DFT results

We ran DFT (r2SCAN) on IrSnSb(111) (space group F$\bar{4}$3m) and found that its surface energy is 0.59 J/m².
When TiTaVO$_7$ (space group P2$_1$3) is calculated with hybrid DFT (HSE06), the calculated band gap is 4.17 eV.
We ran hybrid DFT (HSE06) on Mn$_4$VN$_5$ (space group I4/m) and found that its calculated band gap is 0.00 eV.
We ran DFT (r2SCAN) on GaTi$_{36}$O$_{18}$ (space group P3m1) and found that its formation energy is -1.94 eV per atom.
When the (113) surface of AcSi2 (space group P42/mmc) is calculated with r2SCAN+rVV10, the work function is 3.39 eV.
We ran r2SCAN+U+rVV10 on NaNiCoO$_4$ (space group C2/m) and found that its formation energy is -1.20 eV per atom.
We ran DFT (r2SCAN) on TaZnGa$_2$ (space group I$\bar{4}$m2) and found that its density is 10.36 g/cm³, its cohesive energy is 3.94 eV/atom and its states at Fermi level is 0.261 per eV per atom.
When Pd$_4$Pb(0001) (space group R$\bar{3}$m) is calculated with the study of adsorption in HSE06 (starting from r2SCAN's structures) (remark: on one of two sides that nearly tie), the adsorption energy of H by HSE06 is -0.84 eV and the adsorption energy of H less that of S by HSE06 is 0.00 eV.
When the (110) surface plane of high-temperature clinoenstatite (MgSiO$_3$) is calculated with DFT (r2SCAN), the ionization energy is 7.28 eV.
When chalcopyrite Ga$_{0.5}$Al$_{0.5}$N is calculated with the study of doping limits (r2SCAN, against HSE06's band edges), the p-type doping limit above the valence-band top is 0.25 eV and the n-type doping limit below the conduction-band bottom is -0.74 eV.
When Co$_2$Ir$_3$ (space group C2/m) is calculated with DFT (r2SCAN), the largest atomic moment is 1.85 μB, the magnetisation is 0.69 T, the size of the spin polarisation at Fermi level is 9 % and the lead of parallel spins over the best other order is 12 meV per magnetic atom.
We ran DFT (r2SCAN) on NdPbGe (space group Cmcm) (remark: 4f moments left out) and found that its magnetic moment is 0.00 μB per atom.
When Ti$_2$SiSeS (space group P4/nmm) is calculated with DFT (r2SCAN), the volume is 16.6 Å³ per atom.
We ran HSE06+D3 on AuGaO2 (space group R-3m) and found that its calculated least direct gap is 2.75 eV, its calculated band gap with spin-orbit coupling is 1.04 eV, its density is 10.57 g/cm³ and its energy above competing phases is 51 meV/atom.
When SrIr$_2$As$_2$ (space group I4/mmm) is calculated with DFT (r2SCAN), the volume is 20.1 Å³ per atom.
When Gd$_8$AgGa$_7$O$_{24}$(101) (space group P2$_1$/c) is calculated with DFT (r2SCAN), the surface energy is 1.26 J/m².
When wurtzite-stannite Cu$_2$MgSiSe$_4$ is calculated with DFT (r2SCAN), the magnetic moment is 0.00 μB per atom.
When CdCN$_2$ (space group R$\bar{3}$m) is calculated with DFT (r2SCAN), the density is 4.80 g/cm³, the energy above competing phases is -12 meV/atom and the cohesive energy is 4.58 eV/atom.
We ran DFT (r2SCAN) on Nb$_2$Si (space group Pnma) and found that its magnetic moment is 0.00 μB per atom.
We ran DFT (r2SCAN) on Ruddlesden–Popper NaLaTiO$_4$ and found that its bulk modulus is 123 GPa.
We ran DFT-PBEsol on the (12-32) surface of SrCu6HgIn6O14 (space group R-3) and found that its ionization energy is 4.84 eV.
When K$_3$CuTe$_2$ (space group R$\bar{3}$c) is calculated with hybrid DFT (HSE06), the calculated band gap is 2.92 eV.
When ordered Mg$_{0.2}$Hg$_{0.8}$Se$_{0.1}$S$_{0.9}$ (space group P$\bar{4}$) is calculated with DFT (r2SCAN), the electronic permittivity by r2SCAN is 7.97.
When CaIrSn$_2$(010) (space group Cmcm) (slab: large) is calculated with DFT (r2SCAN), the adsorption energy of C by r2SCAN is 3.95 eV, the adsorption energy of CH3 by r2SCAN is 0.86 eV and the adsorption energy of C less that of CH3 by r2SCAN is 3.09 eV.